interstitial N at the Σ3 (112)[1-10] symmetric tilt grain boundary in L12 Al3Sc, one solute atom per 1.64 nm² by r2SCAN meta-GGA (remark: not checked against measurements) → energy of the solute at its most stable segregation site minus that at an interstitial site in bulk Al3Sc -0.98 eV
interstitial H at the coincidence interface of Al3Sc(111) with Si-terminated 3C-SiC(111), one solute atom per 1.16 nm², matched at 4:13 surface cells, rotated by 13.9°, SiC strained by 4.1% and 4.1% by RPBE (remark: not checked against measurements; an idealized interface, with no sites tried inside the SiC) → energy of the solute at its most stable segregation site minus that at an interstitial site in bulk Al3Sc -0.85 eV
interstitial H at the coincidence interface of Al3Sc(111) with two sheets of graphene, one solute atom per 0.87 nm², matched at 3:16 surface cells, rotated by 30°, graphene strained by 1.8% and 1.8% by rev-vdW-DF2 (remark: not checked against measurements; an idealized interface, with no sites tried inside the graphene) → energy of the solute at its most stable segregation site minus that at an interstitial site in bulk Al3Sc -1.11 eV
interstitial H at the metastable form of the coincidence interface of Al3Sc(111) with N-terminated wurtzite AlN(000-1), one solute atom per 1.16 nm², matched at 4:13 surface cells, rotated by 13.9°, AlN strained by 3.2% and 3.2% by r2SCAN meta-GGA (remark: not checked against measurements; an idealized interface, with no sites tried inside the AlN; the clean interface may be only metastable) → energy of the solute at its most stable segregation site minus that at an interstitial site in bulk Al3Sc -1.23 eV
interstitial B at the coincidence interface of Al3Sc(111) with Ta-terminated WC-type TaN(0001), one solute atom per 0.87 nm², matched at 1:4 surface cells, rotated by 0°, TaN strained by -1.6% and -1.6% by RPBE (remark: not checked against measurements; an idealized interface, with no sites tried inside the TaN) → energy of the solute at its most stable segregation site minus that at an interstitial site in bulk Al3Sc -0.76 eV
F (interstitial) at the (111) Al3Sc // (0001) Ti coincidence interface, one solute atom per 0.87 nm², matched at 1:4 surface cells, rotated by 0°, Ti strained by -1.6% and -1.6% by DFT (PBEsol) (remark: not checked against measurements; an idealized interface, with no sites tried inside the Ti) → energy of the solute at its most stable segregation site minus that at an interstitial site in bulk Al3Sc -1.38 eV
O interstitial at the coincidence-lattice interface between Al3Sc(111) and N-terminated TiN(111), one solute atom per 0.87 nm², matched at 1:4 surface cells, rotated by 0°, TiN strained by -3.4% and -3.4% by r2SCAN meta-GGA (remark: not checked against measurements; an idealized interface, with no sites tried inside the TiN) → energy of the solute at its most stable segregation site minus that at an interstitial site in bulk Al3Sc -1.07 eV